Simulation summary

With HSE06, we obtain for a complex of hydrogen in an interstitial position and interstitial oxygen in ordered Hf0.5Zr0.5O2 [Pc, monoclinic] (polar orthorhombic phase, Hf and Zr in alternate (001) planes, charge 0, spin 1/2, about C1 symmetry, nucleus: Hf with 8 O at 2.10 to 2.64 Å, 2.13 Å from the atom with the most spin) (remark: this charge is never the stable one; the isotropic part lacks core polarization) a hafnium-177 hyperfine interaction tensor eigenvalue closest to zero of -10.9 MHz, a hafnium-177 hyperfine interaction tensor eigenvalue with the middle absolute value of -12.2 MHz and a hafnium-177 hyperfine interaction tensor eigenvalue farthest from zero of -13.3 MHz.
With r²SCAN+rVV10//rev-vdW-DF2, we obtain for the reaction Rh(CH2CHCH2)(CO)2(g) + Al(CH3)3(g) + 4/3 H2(g) → RhAl(s) + 11/9 CH3CHCH2(g) + 2 CO(g) + 7/3 CH4(g) (remark: this method missed its lab check, putting depositions too far uphill) an electronic energy of reaction of -3.09 eV, a Gibbs reaction energy at 200 °C, all gases at 1 bar each of -4.11 eV, a Gibbs reaction energy at 300 °C, all gases at 1 bar each of -4.35 eV and a Gibbs reaction energy at 400 °C, all gases at 1 bar each of -4.57 eV.
Calculations on the P–vacancy complex in metallic rhodium [Fm-3m, cubic] (P coordination: 12 Rh, incl. E_f(vacancy), P source: P2 gas) with r2SCAN (remark: not checked against measurements) yield a solution energy E_sol excluding zero-point energy of -1.28 eV.
With ωB97M-V/C-PCM//B3LYP-D4 with no outer waters and a literature proton hydration energy, we obtain for the loss of H⁺ and 2 H2O from [Cu(H2O)4]⁺ in water to give [Cu(OH)(H2O)] (remark: the same calculation in ωB97M-V/SMD missed its lab check) a pK_a at 25 °C of 7.5.
With HSE06 ΔSCF on r²SCAN geometries, we obtain for a complex of an oxygen atom occupying a carbon lattice site and oxygen in an interstitial position in 4H-carborundum (4H polytype, charge +2, on the C site with 4 Si at 1.88 to 1.90 Å, atom: O with 1 C at 1.46 Å and 1 Si at 1.60 Å, part of the defect) (remark: such values missed their lab check) a ΔEB(O 1s) relative to O_C (q = +2) of -0.83 eV.
Calculations on the elementary step cyclo[CCCHCHCHCH]* + O* -> cyclo[CCCCHCHCH]* + OH* on the Mo(321) surface with RPBE//rev-vdW-DF2 (remark: not checked against measurements) yield an energy change of the surface reaction, each species adsorbed on its own of 0.63 eV.
Calculations on an O atom (bonded to C, and to Al of the surface) of intact adsorbed HCOOH on clean α-Al2O3(0001) (adsorbate coverage of 0.73 per nm²) with r²SCAN on r²SCAN+rVV10 geometries (remark: at best metastable, as a reacted form is lower; less sure, as electrons probably drifted into a level that the hole pulls down) yield a Bader charge on O in the core-hole state, including the charge of the hole of -0.74 e and an extra electrons in the adsorbate's Bader volumes with the core hole relative to the ground state (overestimate of charge transfer) of 0.32.
Calculations on the gas-phase dissociation GeMe3(OPh)⁺ → GeMe2(OPh) + CH3⁺ with ωB97M-V//ωB97X-D3(BJ) (remark: not checked against measurements) yield an energy of dissociation at 0 K of 5.65 eV.